First-principles data

r2SCAN+rVV10 run on BaCN2 (No. 62) finished: change of the mean refractive index with pressure = 16.95 10⁻³ per GPa, largest stress-optic coefficient = 48.7 per TPa, largest acousto-optic figure of merit for longitudinal sound = 41.23 10⁻¹⁵ s³/kg, largest Brillouin figure n⁷p²/ρv = 893 10⁻⁹ m² s/kg
r2SCAN+rVV10 run on ZnSnN2 (No. 115) finished: volume = 13.4 Å³/atom